Relaxed structures from a DFT study of the Al vacancy at the Al core of the 90° Shockley partial in AlAs (F-43m)

They can include metastable forms and reference structures, such as a clean host or a free molecule. Learned potentials proposed many of the starting structures, and made any amorphous part.

The defect in the dipole's cell (Al287As288, charge +1), relaxed in r2SCAN:
575
Lattice="19.6482 -19.728 0.0167 22.0094 19.728 -0.0284 0 0 16.0645" pbc="T T T"
Al 22.782 -16.019 0.016
As 15.69 -13.565 0.013
Al 18.017 -12.737 0.013
As 10.993 -10.279 0.029
As 17.984 -10.274 0.012
Al 20.306 -9.451 0.009
Al 13.33 -9.442 0.006
As 20.342 -6.989 0.009
As 27.233 -6.985 0.004
Al 15.715 -6.153 0.003
Al 22.66 -6.158 0.005
Al 29.544 -6.205 0.025
Al 8.68 -6.078 0.026
As 36.298 -3.793 -0.006
As 15.828 -3.691 0.002
As 22.786 -3.694 0.002
As 29.61 -3.737 0.019
As 8.664 -3.583 0.03
Al 3.885 -2.861 0.02
Al 18.186 -2.879 -0.001
As 3.599 -0.4 0.033
As 35.488 2.828 0.01
As 7.702 2.949 0.014
As 14.205 2.926 0.021
As 21.151 2.871 -0.005
Al 16.547 3.68 0.011
Al 23.491 3.715 -0.006
Al 37.818 3.702 -0.014
As 16.693 6.139 0.011
As 30.648 6.111 0.041
As 23.622 6.176 0.001
Al 12.173 7.017 0.009
Al 19.002 6.968 0.004
Al 25.957 6.997 0.007
Al 32.989 6.961 0.007
As 19.056 9.43 0.009
As 12.168 9.451 -0.001
As 26.014 9.468 0.003
Al 14.47 10.23 0.036
Al 21.361 10.274 -0.001
Al 28.346 10.302 0.016
As 21.345 12.741 -0.006
As 28.356 12.785 0.001
Al 16.736 13.487 0
Al 23.657 13.573 -0.008
As 23.57 16.04 -0.023
Al 18.908 16.829 -0.022
Al 13.69 0.521 0.098
Al 30.628 3.629 0.101
Al 9.947 3.861 0.121
As 14.444 12.676 0.078
Al 31.93 -3.015 0.233
Al 8.454 0.597 0.197
As 32.486 -0.607 0.747
As 34.793 -0.617 1.748
As 28.84 -0.468 1.943
Al 24.331 0.43 1.933
As 22.06 19.31 1.949
As 17.006 -16.847 2.008
Al 19.321 -16.017 2.011
As 19.19 -13.561 2.014
As 26.084 -13.502 1.998
Al 14.485 -12.771 2.022
Al 21.5 -12.736 2.014
As 14.481 -10.291 2.02
As 21.46 -10.277 2.012
As 28.34 -10.24 2.007
Al 16.816 -9.452 2.02
Al 30.66 -9.503 2.018
Al 9.829 -9.412 2.038
Al 23.765 -9.443 2.012
As 30.651 -7.071 2.019
As 16.855 -6.981 2.023
As 23.792 -6.986 2.01
As 9.853 -6.92 2.035
Al 19.192 -6.162 2.016
Al 26.099 -6.173 2.009
Al 12.205 -6.1 1.986
As 19.315 -3.698 2.018
As 26.194 -3.712 2.002
As 5.11 -3.647 2.031
As 12.266 -3.637 1.952
Al 35.164 -3.048 2.018
Al 21.654 -2.863 2.003
Al 28.502 -2.927 2.018
Al 14.647 -2.839 1.996
As 14.97 -0.392 1.995
As 21.969 -0.41 1.98
Al 4.794 0.45 2.026
Al 17.332 0.41 1.981
Al 39.37 0.432 1.953
As 10.894 2.753 2.01
As 4.27 2.875 2.001
As 17.687 2.855 2.003
As 24.665 2.878 1.989
Al 34.204 3.579 2.021
Al 13.065 3.746 2.044
Al 20.007 3.693 1.999
Al 27.039 3.68 2.001
Al 6.521 3.782 2.003
As 27.129 6.149 2.009
As 34.153 6.073 2.005
As 13.274 6.195 2.019
As 20.15 6.153 2.008
Al 15.574 6.969 2.024
Al 22.464 6.996 2.007
Al 8.726 7.054 1.986
As 15.612 9.419 2.035
As 29.515 9.443 2.023
As 22.523 9.461 2.007
Al 17.907 10.246 2.017
Al 24.844 10.295 2.008
As 17.883 12.704 2.016
As 24.841 12.765 2.001
Al 20.174 13.547 2.001
Al 27.168 13.608 2.01
As 20.07 16.01 1.984
Al 22.363 16.851 1.979
Al 32.944 -6.3 2.127
Al 7.454 -2.771 2.072
As 7.227 -0.303 2.136
Al 29.478 6.956 2.051
As 31.764 2.781 2.156
As 32.902 -3.863 2.271
Al 31.075 0.412 2.477
As 11.625 -0.371 3.61
As 38.152 -0.424 3.904
Al 27.681 0.417 3.897
Al 35.764 0.415 3.882
Al 9.892 3.835 3.917
As 20.467 -16.855 4.018
Al 22.765 -16.022 4.024
As 15.689 -13.574 4.024
As 22.643 -13.566 4.021
Al 18.016 -12.744 4.02
Al 24.935 -12.726 4.019
As 10.995 -10.29 4.037
As 17.986 -10.281 4.022
As 24.889 -10.277 4.021
Al 20.307 -9.455 4.02
Al 27.188 -9.469 4.017
Al 13.324 -9.424 4.027
As 20.344 -6.993 4.019
As 27.187 -7.033 4.02
As 13.348 -6.942 4.02
Al 29.505 -6.328 4.027
Al 22.659 -6.16 4.016
Al 15.696 -6.124 4.029
Al 8.695 -6.022 4.046
As 29.495 -3.909 4.01
As 36.304 -3.77 4.047
As 15.785 -3.652 4.037
As 22.777 -3.699 4.01
Al 3.833 -2.87 4.016
Al 18.158 -2.859 4.021
Al 25.095 -2.874 4.006
Al 11.223 -2.701 4.01
As 3.52 -0.412 3.959
As 18.443 -0.406 4.021
As 25.371 -0.416 3.975
Al 1.182 0.424 3.97
Al 20.818 0.419 3.997
As 14.275 2.844 3.982
As 28.197 2.84 4.032
As 21.159 2.868 3.999
As 35.467 2.855 4.007
As 7.586 3.039 4.025
Al 16.562 3.676 4.015
Al 23.497 3.704 3.997
Al 37.814 3.694 3.983
As 16.704 6.138 4.024
As 23.627 6.169 4.008
As 9.847 6.277 3.994
Al 32.991 6.948 4.02
Al 12.149 7.031 4.012
Al 19.006 6.966 4.017
Al 25.961 6.994 4.013
As 19.055 9.426 4.019
As 12.156 9.468 4.021
As 26.019 9.466 4.013
Al 14.471 10.213 4.048
Al 21.357 10.267 4.015
Al 28.352 10.308 4.024
As 21.333 12.73 4.009
As 28.372 12.794 4.013
Al 16.736 13.5 4.032
Al 23.641 13.559 4.004
As 23.534 16.02 3.989
Al 18.904 16.849 3.982
As 8.745 -3.516 4.062
Al 13.862 0.377 4.061
As 30.643 6.103 4.082
As 14.461 12.65 4.092
Al 30.615 3.622 4.151
Al 31.707 -3.038 4.273
Al 8.11 0.65 4.306
As 31.183 -0.62 4.807
Al 10.415 0.586 5.429
As 28.865 -0.613 5.778
As 34.828 -0.48 5.925
Al 39.331 0.417 5.925
As 10.964 2.955 5.938
As 22.041 19.313 5.945
As 16.975 -16.859 6.022
Al 19.294 -16.028 6.024
As 19.176 -13.57 6.031
As 26.061 -13.506 6.047
Al 14.522 -12.736 6.036
Al 21.487 -12.743 6.029
As 14.499 -10.268 6.031
As 21.449 -10.284 6.031
As 28.336 -10.24 6.029
Al 23.754 -9.452 6.027
Al 30.652 -9.487 6.045
Al 9.83 -9.428 6.045
Al 16.831 -9.445 6.029
As 16.869 -6.98 6.023
As 23.776 -6.998 6.028
As 9.848 -6.94 6.043
Al 19.201 -6.159 6.025
Al 26.084 -6.201 6.03
Al 12.194 -6.093 6.046
As 5.018 -3.717 6.024
As 19.324 -3.698 6.018
As 26.154 -3.75 6.025
Al 28.466 -3.033 6.007
Al 21.66 -2.862 6.018
Al 35.143 -2.945 6.037
Al 7.329 -2.833 6.016
As 21.96 -0.409 6.006
Al 4.487 0.414 6.039
Al 24.298 0.441 5.995
As 4.222 2.874 6.027
As 17.715 2.857 6.014
As 24.644 2.886 6.015
Al 13.243 3.74 5.987
Al 20.028 3.689 6.012
Al 27.006 3.699 6.016
Al 6.483 3.776 6.024
As 13.285 6.193 6.005
As 20.157 6.151 6.022
As 27.117 6.161 6.028
As 34.202 6.151 6.027
Al 8.706 7.049 5.993
Al 15.586 6.978 6.031
Al 22.47 6.984 6.018
As 22.515 9.446 6.021
As 29.508 9.448 6.037
Al 17.913 10.239 6.028
Al 24.833 10.267 6.02
As 17.889 12.691 6.028
As 24.807 12.73 6.013
Al 20.172 13.551 6.014
Al 27.127 13.554 6.01
As 20.059 16.016 5.995
Al 22.35 16.853 5.992
As 30.649 -7.05 6.055
Al 32.953 -6.292 6.111
As 12.251 -3.619 6.065
Al 14.638 -2.802 6.071
As 6.742 -0.434 6.055
Al 17.309 0.414 6.06
Al 34.284 3.688 6.052
Al 29.465 6.971 6.066
As 15.613 9.425 6.055
As 32.922 -3.852 6.198
As 14.93 -0.352 6.156
As 31.946 2.832 6.175
Al 32.607 0.454 6.487
As 10.199 -0.429 7.713
As 25.52 -0.407 7.946
Al 27.914 0.423 7.913
Al 35.99 0.393 7.889
Al 9.878 3.812 7.918
As 20.441 -16.859 8.041
Al 22.733 -16.017 8.036
As 15.692 -13.571 8.046
As 22.636 -13.558 8.043
Al 18.017 -12.741 8.044
Al 24.921 -12.691 8.037
As 17.986 -10.277 8.041
As 24.901 -10.243 8.041
Al 20.306 -9.451 8.04
Al 13.33 -9.446 8.045
Al 27.208 -9.435 8.036
As 13.372 -6.973 8.032
As 20.343 -6.987 8.037
As 27.231 -6.983 8.042
Al 8.618 -6.156 8.045
Al 15.719 -6.158 8.037
Al 22.66 -6.154 8.036
As 36.298 -3.793 8.027
As 8.531 -3.697 8.035
As 15.842 -3.699 8.028
As 22.784 -3.689 8.029
Al 3.82 -2.887 8.032
Al 18.196 -2.873 8.035
Al 25.105 -2.856 8.024
Al 10.849 -2.806 7.957
As 18.511 -0.424 8.029
As 38.305 -0.433 7.978
Al 1.099 0.414 8.034
Al 7.933 0.423 7.976
Al 20.842 0.422 8.016
As 35.487 2.825 8.044
As 7.637 2.886 7.994
As 21.162 2.871 8.028
As 28.225 2.861 8.004
As 14.393 3.016 8.015
Al 23.495 3.71 8.026
Al 37.817 3.697 8.021
Al 16.675 3.758 8.027
As 9.849 6.246 7.987
As 16.746 6.199 8.039
As 23.619 6.167 8.032
Al 12.159 7.006 8.005
Al 19.042 7.001 8.033
Al 25.952 6.98 8.038
Al 32.99 6.955 8.038
As 12.158 9.442 8.024
As 25.996 9.443 8.034
As 19.067 9.453 8.04
Al 21.367 10.278 8.03
Al 28.326 10.261 8.045
As 21.33 12.738 8.026
As 28.304 12.727 8.026
Al 16.735 13.486 8.031
Al 23.637 13.556 8.02
As 23.521 16.015 8.008
Al 18.909 16.829 8.011
As 10.994 -10.287 8.057
Al 29.544 -6.205 8.057
As 29.611 -3.737 8.052
As 3.425 -0.438 8.066
Al 30.627 3.627 8.132
As 30.646 6.107 8.072
Al 14.463 10.227 8.061
As 14.441 12.674 8.109
Al 13.947 0.618 8.25
Al 31.932 -3.016 8.265
As 32.491 -0.608 8.779
Al 11.609 0.684 9.325
As 34.797 -0.618 9.783
As 12.249 -3.573 9.929
As 10.977 2.992 9.919
As 26.071 -13.526 10.03
As 21.457 -10.276 10.048
As 28.339 -10.263 10.038
Al 30.655 -9.511 10.044
Al 23.76 -9.44 10.049
As 23.79 -6.983 10.044
Al 19.198 -6.165 10.048
Al 26.097 -6.17 10.043
Al 12.197 -6.074 10.004
As 19.329 -3.701 10.047
As 26.192 -3.708 10.034
Al 21.664 -2.859 10.036
Al 28.501 -2.927 10.049
Al 14.692 -2.846 10.021
As 28.837 -0.467 9.972
As 21.983 -0.406 10.018
Al 4.581 0.422 10.042
Al 24.339 0.432 9.968
Al 39.362 0.427 10.016
As 4.238 2.871 10.024
As 17.731 2.864 10.045
As 24.666 2.88 10.028
Al 20.04 3.699 10.044
Al 27.04 3.679 10.037
Al 6.495 3.759 9.956
Al 13.245 3.835 9.986
As 27.129 6.147 10.044
As 34.152 6.071 10.039
As 20.162 6.158 10.043
As 13.295 6.261 10.035
Al 8.715 7.028 9.993
Al 15.607 7.002 10.045
Al 22.472 6.993 10.043
As 22.517 9.455 10.041
Al 17.916 10.258 10.05
Al 24.835 10.276 10.041
As 24.812 12.741 10.034
Al 20.174 13.549 10.038
Al 27.133 13.561 10.034
As 20.065 16.01 10.024
Al 22.355 16.849 10.022
As 22.05 19.308 10.044
As 16.999 -16.851 10.052
Al 19.311 -16.019 10.056
As 19.185 -13.563 10.053
Al 14.486 -12.779 10.056
Al 21.492 -12.735 10.051
As 14.485 -10.3 10.052
Al 16.82 -9.461 10.051
Al 9.833 -9.425 10.068
As 30.649 -7.078 10.051
As 16.864 -6.992 10.051
As 9.852 -6.932 10.051
As 5.029 -3.702 10.054
Al 35.165 -3.05 10.053
Al 7.36 -2.888 10.068
As 6.95 -0.43 10.057
As 15.167 -0.432 10.102
Al 17.468 0.408 10.074
Al 34.204 3.576 10.055
Al 29.479 6.951 10.085
As 15.618 9.443 10.066
As 29.514 9.436 10.056
As 17.883 12.712 10.052
Al 32.943 -6.304 10.159
As 31.762 2.781 10.188
As 32.902 -3.867 10.303
Al 31.074 0.412 10.506
As 11.476 -0.333 11.69
Al 27.685 0.418 11.931
Al 35.759 0.414 11.922
Al 9.92 3.807 11.945
Al 27.191 -9.477 12.046
Al 13.324 -9.425 12.049
As 13.351 -6.937 12.028
As 29.493 -3.912 12.041
As 22.781 -3.698 12.045
Al 25.097 -2.87 12.04
Al 11.157 -2.791 11.988
As 25.376 -0.414 12.012
As 38.145 -0.426 11.959
Al 13.938 0.423 12.022
As 14.265 2.881 12.003
As 35.465 2.854 12.043
As 7.616 3.026 12.01
Al 16.584 3.686 12.038
Al 23.505 3.708 12.042
Al 37.812 3.693 12.023
As 9.855 6.241 12.001
As 23.63 6.172 12.048
Al 12.157 7.032 12.04
Al 19.012 6.97 12.049
As 26.018 9.467 12.048
As 21.337 12.734 12.046
As 28.364 12.79 12.041
Al 23.646 13.562 12.043
As 23.544 16.027 12.032
Al 18.903 16.848 12.023
As 20.481 -16.855 12.063
Al 22.777 -16.02 12.064
As 15.688 -13.576 12.06
As 22.645 -13.567 12.059
Al 18.014 -12.745 12.059
Al 24.936 -12.734 12.052
As 10.995 -10.289 12.072
As 17.986 -10.284 12.057
As 24.892 -10.284 12.052
Al 20.306 -9.456 12.055
As 20.346 -6.995 12.053
As 27.187 -7.039 12.05
Al 29.505 -6.331 12.058
Al 22.659 -6.158 12.051
Al 8.692 -6.065 12.061
Al 15.709 -6.146 12.058
As 36.303 -3.772 12.084
As 15.813 -3.679 12.057
As 8.716 -3.551 12.051
Al 3.846 -2.874 12.068
Al 18.186 -2.867 12.053
As 3.572 -0.408 12.109
As 18.521 -0.418 12.108
Al 1.205 0.426 12.063
Al 20.873 0.42 12.06
Al 7.678 0.64 12.061
As 28.198 2.841 12.067
As 21.167 2.873 12.055
As 16.705 6.145 12.054
As 30.643 6.104 12.118
Al 32.991 6.948 12.054
Al 25.963 6.994 12.05
As 19.057 9.43 12.053
As 12.15 9.465 12.053
Al 14.47 10.211 12.083
Al 21.36 10.27 12.05
Al 28.352 10.302 12.057
As 14.458 12.647 12.127
Al 16.734 13.498 12.069
Al 30.614 3.623 12.185
Al 31.706 -3.04 12.305
As 31.182 -0.622 12.836
As 28.866 -0.614 13.811
Al 10.997 0.656 13.81
As 12.269 -3.615 14.04
Al 28.466 -3.035 14.039
As 34.817 -0.482 13.959
Al 24.318 0.442 14.04
Al 39.339 0.421 13.972
As 10.907 3.044 14.026
Al 13.233 3.769 14.023
As 13.277 6.209 14.046
Al 8.731 7.035 14.027
As 24.839 12.76 14.049
As 20.071 16.019 14.033
Al 22.366 16.856 14.037
As 22.057 19.316 14.014
As 16.986 -16.855 14.059
Al 19.309 -16.026 14.066
As 19.18 -13.568 14.068
As 26.09 -13.516 14.067
Al 14.52 -12.734 14.067
Al 21.491 -12.743 14.068
As 14.498 -10.265 14.057
As 21.451 -10.284 14.065
As 28.345 -10.253 14.053
Al 23.755 -9.453 14.058
Al 30.657 -9.488 14.083
Al 9.834 -9.42 14.082
Al 16.831 -9.448 14.064
As 30.648 -7.051 14.088
As 16.871 -6.986 14.06
As 23.777 -6.999 14.059
As 9.855 -6.924 14.074
Al 32.952 -6.293 14.146
Al 19.204 -6.165 14.061
Al 26.085 -6.203 14.06
Al 12.205 -6.101 14.053
As 26.155 -3.752 14.056
As 5.099 -3.658 14.065
As 19.331 -3.706 14.057
Al 21.667 -2.866 14.056
Al 35.139 -2.945 14.072
Al 7.445 -2.828 14.069
Al 14.66 -2.841 14.071
As 14.872 -0.374 14.143
As 21.989 -0.415 14.065
Al 4.738 0.449 14.112
Al 17.302 0.416 14.086
As 4.291 2.881 14.056
As 17.67 2.858 14.064
As 24.652 2.889 14.055
Al 20.005 3.69 14.056
Al 27.012 3.703 14.054
Al 34.281 3.69 14.086
Al 6.549 3.772 14.093
As 20.148 6.152 14.059
As 27.121 6.167 14.064
As 34.201 6.153 14.061
Al 15.587 6.975 14.066
Al 22.467 6.991 14.055
Al 29.468 6.978 14.102
As 15.612 9.422 14.089
As 22.524 9.457 14.057
As 29.512 9.459 14.073
Al 17.913 10.237 14.063
Al 24.846 10.288 14.056
As 17.893 12.69 14.064
Al 20.177 13.553 14.051
Al 27.167 13.593 14.051
As 32.919 -3.853 14.231
As 7.23 -0.341 14.215
As 31.944 2.833 14.208
Al 32.599 0.455 14.52
Al 27.921 0.423 15.948
Al 35.98 0.396 15.917
Al 11.041 -2.761 16.027
As 25.532 -0.412 15.988
As 38.29 -0.435 16.003
As 11.023 -0.26 16.017
Al 20.825 0.421 16.047
As 28.229 2.861 16.038
As 9.867 6.282 16.035
As 20.484 -16.853 16.067
As 22.656 -13.56 16.07
Al 24.941 -12.694 16.07
As 24.908 -10.245 16.064
Al 27.214 -9.438 16.063
As 13.37 -6.97 16.054
Al 25.107 -2.859 16.058
As 18.481 -0.427 16.057
Al 1.207 0.427 16.051
